First-principles data

At the transition-state theory on rev-vdW-DF2//r²SCAN+rVV10 level, the reaction RuO4 → RuO3* + O* at a full inhibitor layer of hexafluoroacetylacetone (enol) (bound by Hhfac → C5HO2F6* + ½ H2; 2.5 per nm²) on clean (0001) surface of ruthenium (1.57 nm² cell, gas at 10 Pa) (remark: not checked against measurements; from a constrained structure, not a true saddle; its electronic state is in doubt; the rate leaves out the wait in a deeper state, so may be far too fast; the top may be a constrained point on the way into the layer; with estimated vibrations) shows an Arrhenius activation energy of the reaction from the adsorbed state at 250 °C of 0.64 eV, a log k (base 10, k in s⁻¹) for the surface reaction from the adsorbed state at 250 °C of 5.9 and a log10 of the reaction probability at 250 °C of -8.3.
At the LAK level, N occupying a lattice O site in a metal/oxide/metal stack of monoclinic HfO2(010) with W(110) contacts and a surplus of 5.6 O atoms per nm² (1.7 Å from the electrode's outer plane at interface 1, at a site bonded to 2 Hf + 2 W, 9.4×10¹³ per cm²) (remark: one site in one model; not checked against measurements) shows a defect formation energy for electrons exchanged with the electrode Fermi level, with respect to N2 and O2 molecules of 2.63 eV.
At the B2GP-PLYP-D3(BJ)//ωB97X-D3(BJ) level, the reaction MoF4(OH)(g) + e⁻ → MoF4⁻(g) + OH(g) (remark: not checked against measurements) shows a thermochemical onset at 0 K of 1.00 eV.
At the HSE06 ΔSCF on r²SCAN geometries level, an aluminum-on-arsenic antisite (Al_{As}) in cubic aluminium arsenide (charge -2, atom: As with 4 Al at 2.42 to 2.49 Å, 4.1 Å from the defect) (remark: such values missed their lab check) shows an As 3d core-level shift relative to the perfect crystal of -0.72 eV.
According to r²SCAN+rVV10, initially bare GaN(10-10) after substitution of 1.0 N per nm², each by 3 Cl (0.99 nm² cell) has a mean Bader charge of added Cl bonded to 1 Ga of -0.60 e and a mean Cl-Ga bond length for added chlorine bonded to 1 Ga of 2.147 angstrom.
According to HSE06 on r²SCAN geometries, Mg substituting for Zn at an intrinsic stacking fault (ISF) on (111) in zinc telluride in F-43m (charge 0) (remark: not checked against measurements) has a ΔE_seg (site adjacent to the fault plane, nearest position, negative = segregation favored) of -0.023 eV.
According to r²SCAN+rVV10, Zr(NEtMe)4 adsorbed on fluorinated α-Al2O3(0001), with 15.3 bridging F per nm² (coverage 0.73 per nm², intact) (remark: not checked against measurements) has an adsorbate binding energy Eb (more negative = stronger binding) of -0.71 eV.
At the PBEsol on HSE06 geometries level, a Si dangling bond (backed by three Si) (charge -1; 0.2 Å into the Si from the Si/SiO2 interface at the channel's upper face; nearest its centre are Si at 0.0 Å, Si at 2.4 Å and Si at 2.4 Å) in a stack of HfO2/SiO2/Si(001) (remark: atoms' shifts narrowly missed their lab check; one small model of the interface) shows an initial-state contribution to the defect-induced O 1s binding-energy shift of an atom 4.4 Å from the defect's center of -0.21 eV.
According to HSE06 hybrid DFT, the nitrogen self-interstitial (N_{i}) in beta-trisilicon tetranitride in P6_3/m (in its lowest form at each charge) (remark: not checked against measurements) has a minimum principal component of the elastic dipole tensor, charge state +1, Fermi level at the valence band maximum (positive for expansion) of 9.6 eV, an intermediate principal double-force moment of the defect (elastic dipole, positive = expansive), charge +1, Fermi level at the top of the valence band of 18.1 eV and a largest principal elastic dipole component, q = +1, Fermi level referenced to and set at the VBM (positive sign for lattice dilation) of 28.4 eV.
According to rev-vdW-DF2, a vacancy on an outer site of N in free-standing monolayer WSi2N4 (remark: such values missed their lab check) has a (0/+1) donor level above the valence band of 0.01 eV, a (0/+1) donor level below the conduction band of 2.07 eV, a position of the +1/0 defect transition level relative to E_vac of -5.34 eV, a (−1/0) acceptor level above the valence band of 0.87 eV, a (−1/0) acceptor level below the conduction band of 1.21 eV and a position of the 0/-1 defect transition level relative to E_vac of -4.48 eV.
At the HSE06 hybrid DFT level, B on Si's site next to interstitial C in diamond cubic Si in Fd-3m (charge 0, spin 1/2, about C2v symmetry, nucleus: Si with 1 B at 2.04 Å and 3 Si at 2.34 to 2.39 Å, 2.97 Å from the atom with the most spin, mean of 2 alike) shows a Voronoi spin population of the atom of 0.060 electrons, a s-projected spin magnetization within the atom's PAW sphere of 0.014 electrons and a l = 1 component of the spin population in the atom's PAW sphere of 0.025 electrons.
At the scalar-relativistic LDA level, the Kr + Hf system (two neutral atoms in free space) (lowest electronic state found, relative to the separate atoms) (remark: not checked against measurements) shows an interaction potential at an internuclear distance of 0.35 Å of 8835.6 eV, an interaction potential at an internuclear distance of 0.4 Å of 6023.3 eV, an interaction potential at an internuclear distance of 0.45 Å of 4244.6 eV, an interaction potential at an internuclear distance of 0.5 Å of 3050.3 eV, an interaction potential at an internuclear distance of 0.6 Å of 1597.7 eV and an interaction potential at an internuclear distance of 0.7 Å of 891.7 eV.
At the HSE06 hybrid DFT level, Cu on Si's site in Si2N2O in Cmc21 (charge -2, spin 1/2, about C1 symmetry, nucleus: Cu with 1 O at 1.85 Å and 3 N at 1.89 to 2.02 Å, part of the defect and with the most spin) (remark: transition-metal guests' couplings missed their lab check; much of the isotropic part may be the PAW potential's error; the orbital term is left out, and may be large) shows a ⁶³Cu HFC principal component of least magnitude of -158 MHz, a principal value of A(⁶³Cu) with the second-largest magnitude of 340 MHz, a ⁶³Cu principal hyperfine coupling constant (largest in magnitude) of -607 MHz and a core-polarization contribution to the isotropic hyperfine coupling constant of ⁶³Cu of -227 MHz.
At the r2SCAN meta-GGA level, an O atom (bonded to 1 Ga and 2 Zn; to 1 In, 1 Ga and 2 Zn without the defect; 3.36 Å from the defect) at an O vacancy (charge +2; the missing O was bonded to 1 In, 1 Ga and 1 Zn; nearest metals In at 2.2 Å, Ga at 2.4 Å, Zn at 2.7 Å, Zn at 2.8 Å and In at 3.2 Å) in amorphous InGaZnO4 (remark: not checked against measurements; a learned potential made the glass; without the cell's charged background, about 0.2 eV higher per unit of positive charge; with the core hole its sign may differ) shows an initial-state contribution to the O 1s binding energy shift from the average over O atoms in the defect-free film of -0.36 eV and an initial-state O 1s core-level binding energy shift relative to the same atom in the defect-free structure of -0.23 eV.
At the optB88-vdW//r²SCAN+rVV10 level, HfI4 adsorbed on a full inhibitor layer of pyridine (bound by pyridine → C5H4N* + ½ H2; 4.7 per nm²), less one molecule per cell, on clean (110) surface of tungsten (1.48 nm² cell) (remark: not checked against measurements; it binds more strongly between the inhibitors) shows an energy of molecular adsorption, with negative values meaning bound of -1.02 eV.
According to r²SCAN+rVV10, MoOCl4 adsorbed on a full inhibitor layer of butylphosphonic acid (bound by BuPO3H2 → PC4H10O3* + ½ H2; 5.6 per nm²) on bare TiN(100) (1.78 nm² cell) (remark: the adsorbed precursor is ionized, so this holds only at about one per cell) has a shortest distance from the molecule's Mo to an inhibitor's H of 2.89 angstrom, a Mo height of the precursor above the pristine layer's top heavy atom of 3.1 angstrom and a Bader charge of the adsorbate of -0.65 e.
According to HSE06-D3(BJ)//r²SCAN+rVV10, the ligand transfer O* + SF4 → O-SF3* + F*, which hands F to a top Mo atom (originally bonded to 6 O) on bare α-MoO3(010) (1.29 nm² cell) (remark: not checked against measurements; a lower path may exist; the slab may be too thin) has an Ea from the adsorbed state of 0.96 eV, a saddle-point energy relative to the separated reactants of 0.70 eV, a reverse activation energy of 0.13 eV and a max_(i<j) (Ej − Ei) along the reaction path of 0.96 eV.
According to ωB97M-V/C-PCM//B3LYP-D4 with no outer waters and a literature proton hydration energy, the solution-phase equilibrium [Sb(OH)4(H2O)2]⁺ ⇄ [Sb(OH)5(H2O)] + H⁺ (solvent: water) (remark: the same calculation in ωB97M-V/SMD missed its lab check) has a pK_a at 25 °C of -10.1.
According to r²SCAN+rVV10, NMe3 adsorbed on bare NiSi(010), in the setting Pnma, whose b is the shortest axis (coverage 0.89 per nm², intact) (remark: the thin slab distorts) has a shortest N-Si bond length between adsorbate and surface of 2.05 angstrom, a maximum change in C–N bond length upon adsorption of 0.035 angstrom and a maximum change in C–H bond length upon adsorption of -0.013 angstrom.
According to r2SCAN meta-GGA, vacancy-mediated migration of platinum in nickel monoaluminide in Pm-3m (on Ni's site, paired with a vacancy of Ni) (remark: not checked against measurements) has a vacancy–solute binding energy, positive for attraction of 0.13 eV.
At the HSE06 hybrid DFT level, an oxygen vacancy defect (v_{O}) in hexagonal lanthanum(III) oxide (charge -2, spin 1, on the O site with 4 La at a mean 2.39 Å, about C3v symmetry, nucleus: O with 4 La at 2.35 to 2.48 Å, 7.78 Å from the atom with the most spin) shows an isotropic hyperfine parameter a for ¹⁷O of 2.42 MHz, an axial component of the ¹⁷O hyperfine tensor, (A∥ − A_iso)/2 of 0.17 MHz, a ¹⁷O NQCC of -0.54 MHz, a η of 0.00, a Voronoi spin population of the atom of -0.003 electrons and a s-projected spin magnetization within the atom's PAW sphere of -0.001 electrons.
At the HSE06//r²SCAN+rVV10 level, the reaction OH(surface) + HF(g) → F(surface) + H2O(g) on hydroxylated anatase TiO2(001), with 4.7 terminal OH per nm², after replacing 1.6 OH per nm² by F (1.28 nm² cell) (remark: not checked against measurements; a rebuilt layer, which a real surface needn't reach) shows an average reaction energy from zero to this coverage of -0.47 eV and a mean differential reaction energy over the coverage step from 0.8 per nm² to this coverage of -0.45 eV.
According to ωB97M-V//ωB97X-D3(BJ), the gas-phase ion-pair formation e⁻ + Hf(MeCp)(NMe2)2 → Hf(NMe2)2⁺ + MeCp⁻ + e⁻ (remark: not checked against measurements) has a thermochemical onset at 0 K of 8.39 eV.
According to r2SCAN meta-GGA, a Zn atom (bonded to 5 O; to 4 O without the defect; 2.34 Å from the defect) at interstitial H (charge -1; as a hydroxyl; nearest metals Zn at 2.3 Å, Ga at 2.5 Å, In at 2.7 Å, In at 2.7 Å and In at 2.7 Å) in In-Ga-Zn oxide (amorphous, 3:2:1 metal atomic ratio) (remark: not checked against measurements; a learned potential made the glass; it may ionize in a larger cell; metals trap two of the electrons, and in HSE06 such forms are almost never as stable as charge +1; includes a lasting rearrangement of the glass; without the cell's charged background, about 0.2 eV higher per unit of positive charge; with the core hole its sign may differ) has an initial-state contribution to the Zn 1s binding energy shift from the average over Zn atoms in the defect-free film of -0.19 eV and an initial-state Zn 1s core-level binding energy shift relative to the same atom in the defect-free structure of -0.44 eV.